DFT results

With r2SCAN meta-GGA, we obtain for the (0 1 0) surface plane of InAl3N4 in Cm, monoclinic an ionization potential of 5.6 eV. Calculations on the (1 1 0) surface plane of LiAgO in I4/mmm, tetragonal with r2SCAN meta-GGA yield an ionization potential of 4.5 eV. With r²SCAN+rVV10, we obtain for the (10-11) surface plane of MgZn2As2 in P-3m1, trigonal an ionization potential of 4.3 eV. With r2SCAN meta-GGA, we obtain for the (11-20) surface plane of Zn4TeS3 in R3m, rhombohedral an ionization potential of 5.4 eV. With r²SCAN+rVV10, we obtain for the (1 1 0) surface plane of inverse spinel Mg2SnO4 in Imma, orthorhombic an ionization potential of 6.0 eV. With r²SCAN+rVV10, we obtain for the (001) surface of Bi3TaO7 in P-1 an ionization potential of 6.0 eV. With r²SCAN+rVV10, we obtain for the (0 1 0) surface plane of ZnAl2GeN4 in Pmn21, orthorhombic an ionization potential of 5.5 eV. Calculations on the (0 1 1) surface plane of HoSeF in Pnma, orthorhombic with r²SCAN+rVV10 (remark: 4f levels left out) yield an ionization potential of 6.0 eV. Calculations on the (1 0 0) surface plane of lacunar spinel GaMo4Se8 with r2SCAN meta-GGA yield an ionization potential of 5.2 eV. Calculations on the (1 1 0) surface plane of AgCuIn10S16 in P-4m2, tetragonal with r2SCAN meta-GGA yield an ionization potential of 5.6 eV. Calculations on the (01-12) surface plane of AuScO2 in R-3m, rhombohedral with r2SCAN meta-GGA yield an ionization potential of 5.1 eV. With r2SCAN meta-GGA, we obtain for the (1 0 0) surface plane of K2CdO2 in Pbcn, orthorhombic an ionization potential of 3.0 eV. With r²SCAN+rVV10, we obtain for the (1 1 0) surface plane of chalcopyrite CdSnAs2 in I-42d, tetragonal an ionization potential of 5.2 eV. With r²SCAN+rVV10, we obtain for the (10-14) surface of KLaTe2 in R-3m an ionization potential of 4.9 eV. With r2SCAN meta-GGA, we obtain for the (11-20) surface plane of Cd4TeS3 in R3m, rhombohedral an ionization potential of 5.7 eV. With r2SCAN meta-GGA, we obtain for the (1 0 2) surface plane of Cd4O3S in I-42m, tetragonal an ionization potential of 5.9 eV. Calculations on the (0 0 1) surface plane of CuCdAlTe3 in C222, orthorhombic with r2SCAN meta-GGA yield an ionization potential of 5.0 eV. Calculations on the (1 1 0) surface plane of Cs3P7 in P41, tetragonal with r2SCAN meta-GGA yield an ionization potential of 3.6 eV. With r²SCAN+rVV10, we obtain for the (21-31) surface plane of beta-TeO3 an ionization potential of 6.3 eV. Calculations on the (01-12) surface plane of Ba3Se2S in P-3m1, trigonal with r²SCAN+rVV10 yield an ionization potential of 4.4 eV. Calculations on the (110) surface of thortveitite (Sc2Si2O7) in C2/m with r2SCAN meta-GGA yield an ionization potential of 7.5 eV. Calculations on the (010) surface of GeO in P212121 with r2SCAN meta-GGA yield an ionization potential of 5.6 eV. Calculations on the (1 0 0) surface plane of NdS2 in P21/c, monoclinic with r²SCAN+rVV10 (remark: 4f levels left out) yield an ionization potential of 5.8 eV. With r²SCAN+rVV10, we obtain for the (0 1 0) surface plane of Ba2MgAs2 in Ibam, orthorhombic an ionization potential of 2.9 eV. Calculations on the (100) surface of RbAg2AsS4 in I-42m with r²SCAN+rVV10 yield an ionization potential of 5.0 eV. Calculations on the (110) surface of Mg4TiN4 in Cmcm with r2SCAN meta-GGA yield an ionization potential of 3.5 eV. With r²SCAN+rVV10, we obtain for the (0001) surface plane of UO2F2 in R-3m, rhombohedral an ionization potential of 9.1 eV. With r2SCAN meta-GGA, we obtain for the (1 1 0) surface plane of beta-PbO2 an ionization potential of 7.8 eV. Calculations on the (1 0 1) surface plane of Ba3GeO5 in I4/mcm, tetragonal with r2SCAN meta-GGA yield an ionization potential of 4.3 eV. With r2SCAN meta-GGA, we obtain for the (001) surface of AgGa5Se8 in P-42m an ionization potential of 5.2 eV. With r2SCAN meta-GGA, we obtain for the (0 0 1) surface plane of Ba2SrSn2O7 in I4/mmm, tetragonal an ionization potential of 3.9 eV. With r²SCAN+rVV10, we obtain for the (0 0 1) surface plane of ScSbTe in Pnma, orthorhombic an ionization potential of 4.7 eV.